At the MVS level, a tin atom occupying a cobalt lattice site (6-fold site) in cubic Ti4Co7Ge6 in Im-3m (1 out of 14) shows a density of states within about 0.4 eV of the Fermi level of 0.728 states/eV per atom, a spin polarisation near the Fermi level of -15.32 % and a largest spin moment on one atom of 1.243 μB.
At the PBEsol level, the (11-20) surface of LaAl2Ge2 in P-3m1 (6.4 Å film) shows a mean distance to the nearest neighbour of 2.640 Å, a distance between the film's outermost nuclei of 4.595 Å and a shortest distance between two atoms of 2.529 Å.
At the r2SCAN+SOC level, tetragonal Y4Ge2N in I4/mmm shows a density of states within about 0.4 eV of the Fermi level of 0.598 states/eV per atom.
According to PBEsol+DMFT, monoclinic VSnS4 in P21/c has a largest lasting moment of a d shell in the paramagnet of 1.378 μB, a largest instantaneous moment of a d shell of 2.178 μB and a mass enhancement of the quasiparticles of 3.038.
At the MS-PBEl level, a (10-10)-oriented hexagonal LaRhGa surface in P-62m (t_film = 6.1 Å) shows a work function of 2.50 eV.
According to HSE06, a bismuth atom occupying a ruthenium lattice site in monoclinic Sr2CaRuO6 in P21/c (1 out of 4) has a density of states within about 0.4 eV of the Fermi level of 0.104 states/eV per atom, a spin polarisation near the Fermi level of 93.39 %, a net spin moment of the cell of 5 μB and a largest spin moment on one atom of 1.152 μB.
According to HISS, the (110) surface of TaWN2 in Cmc21 (8.1 Å film) (remark: doubtful: it includes the strain energy of another functional's geometry) has a surface energy of 2.39 J/m2.
According to RS-DDH, a gallium atom occupying a boron lattice site in cubic AlB3N4 in P-43m (1 out of 12) has a theoretical widest gap near the Fermi level of 5.301 eV and a theoretical gap between filled and empty levels of 5.301 eV.
At the r2SCAN+rVV10 level, a neutral Li interstitial in LiInP2O7 in P21 (44-atom cell, from the pure elements) shows a formation energy of -0.31 eV.
According to HSE06, a (110)-oriented gallium-III surface (t_film = 14.0 Å) has a work function of 4.24 eV. Measurements on Ga (orthorhombic, Cmce) find a work function of 4.2 eV.
According to PBEsol, monoclinic ordered In0.25Al0.25Ga0.5P0.75As0.25 in Pm has a mean electron effective mass of 0.10 m_e.
According to HSEsol+SOC, SrNiH6 in R-3m has a mean electron effective mass of 0.40 m_e.